Calculated properties

We ran DFT-PBEsol on a (11-20) slab of Ag5Cu (P-3m1) (thickness t = 8.5 Å) (remark: doubtful) and found that its density of states N(E) averaged over approximately EF ± 0.2 eV is 0.218 states/eV per atom. We ran r2SCAN-L on a (10-10) slab of Mg3Y3CuZn2 (P-62m) (thickness t = 19.2 Å) and found that its density of states N(E) averaged over approximately EF ± 0.2 eV is 0.976 states/eV per atom. We ran DFT-r2SCAN on a (001) slab of Au2Cu3Al2 (thickness: approx. 13 Å, indexing: ordered cell) and found that its density of states N(E) averaged over approximately EF ± 0.2 eV is 0.359 states/eV per atom. We ran DFT-r2SCAN on the (100) surface of LaRhPdIn2 (P4/nmm) (6.8 Å film) and found that its density of states N(E) averaged over approximately EF ± 0.2 eV is 0.600 states/eV per atom. When a (11-20) slab of HfZrCS (R3m) (thickness t = 8.4 Å) is calculated with DFT-HSE06, the density of states N(E) averaged over approximately EF ± 0.2 eV is 0.273 states/eV per atom. We ran DFT-r2SCAN on Ba4Mg3Ag (P4/mmm) and found that its density of states N(E) averaged over approximately EF ± 0.2 eV is 0.930 states/eV per atom. When a (110) slab of CrNi5Zn4 (P4/mmm) (thickness t = 5.5 Å) is calculated with DFT-PBEsol (remark: doubtful: the cells may be in different spin or electronic states, so their differences needn't come from the stated change), the density of states N(E) averaged over approximately EF ± 0.2 eV is 0.549 states/eV per atom. We ran r2SCAN+rVV10 on the (110) surface of WPt5Zn4 (P4/mmm) (7.9 Å film) and found that its density of states N(E) averaged over approximately EF ± 0.2 eV is 0.452 states/eV per atom. We ran r2SCAN+rVV10 on a (11-20) slab of La6RhCo2 (P-31m) (thickness t = 10.4 Å) and found that its density of states N(E) averaged over approximately EF ± 0.2 eV is 0.840 states/eV per atom. When a (0001) slab of Sc4Pd2Al (R-3m) (thickness t = 22.0 Å) is calculated with DFT-HSE06, the density of states N(E) averaged over approximately EF ± 0.2 eV is 0.482 states/eV per atom. When a (001) slab of In6GaSn2 (C2/m) (thickness t = 10.1 Å) is calculated with DFT-HSE06, the density of states N(E) averaged over approximately EF ± 0.2 eV is 0.319 states/eV per atom. When CoAgAl2 (P-3m1) is calculated with DFT-PBEsol, the density of states N(E) averaged over approximately EF ± 0.2 eV is 0.498 states/eV per atom, the spin polarisation near the Fermi level is -5.05 %, the G_VRH is 62.31 GPa, the VRH Young's modulus is 161.5 GPa, the c11 is 207.9 GPa and the c12 is 90.83 GPa. When a (010) slab of V3Cu (Cmmm) (thickness t = 9.7 Å) is calculated with optB88-vdW, the density of states N(E) averaged over approximately EF ± 0.2 eV is 1.130 states/eV per atom. We ran DFT-r2SCAN on a (100) slab of Ca4Sb2N (I4/mmm) (thickness t = 9.5 Å) and found that its density of states N(E) averaged over approximately EF ± 0.2 eV is 0.948 states/eV per atom. We ran WC on Sr2CuGa (R3m) and found that its density of states N(E) averaged over approximately EF ± 0.2 eV is 0.734 states/eV per atom and its mean Fermi velocity ⟨vF⟩ is 3.238 10⁵ m/s. When a (110) slab of Zr4NS (approximately 8 Å in thickness, {100}-oriented in the parent tetragonal frame, oxygen in place of the outermost sulfur) is calculated with DFT-r2SCAN, the density of states N(E) averaged over approximately EF ± 0.2 eV is 0.800 states/eV per atom. When a (100) slab of YbFe4Ge2 (P42/mnm) (thickness t = 7.1 Å) is calculated with DFT-r2SCAN (remark: 4f moments left out), the density of states N(E) averaged over approximately EF ± 0.2 eV is 0.804 states/eV per atom, the spin polarisation near the Fermi level is -35.94 % and the maximum atom-resolved spin moment is 2.712 Bohr magnetons. When the (111) surface of Nb (Fd-3m) (15.4 Å film) is calculated with r2SCAN+SOC (remark: doubtful), the density of states N(E) averaged over approximately EF ± 0.2 eV is 0.839 states/eV per atom. We ran DFT-r2SCAN on a (110) slab of HfTi2Se (thickness: approx. 10 Å, indexing: ordered cell) and found that its density of states N(E) averaged over approximately EF ± 0.2 eV is 0.653 states/eV per atom. We ran TASK on a (10-10) slab of β-Po (thickness t = 5.5 Å) and found that its density of states N(E) averaged over approximately EF ± 0.2 eV is 0.184 states/eV per atom. When the (10-10) surface of Ti2CoGa3 (P63/mmc) (13.0 Å film) is calculated with HISS, the density of states N(E) averaged over approximately EF ± 0.2 eV is 0.250 states/eV per atom, the spin polarisation near the Fermi level is 3.92 % and the maximum atom-resolved spin moment is 1.674 Bohr magnetons. When a (110) slab of Pd4Te (P-421c) (thickness t = 15.2 Å) is calculated with DFT-r2SCAN, the density of states N(E) averaged over approximately EF ± 0.2 eV is 0.728 states/eV per atom. When a (10-10) slab of BaSr2Au6 (P6/mmm) (thickness t = 21.4 Å) is calculated with DFT-PBEsol (remark: doubtful), the density of states N(E) averaged over approximately EF ± 0.2 eV is 0.286 states/eV per atom. When a (010) slab of La6AgIn5 (Cmmm) (thickness t = 8.2 Å) is calculated with DFT-r2SCAN, the density of states N(E) averaged over approximately EF ± 0.2 eV is 1.017 states/eV per atom.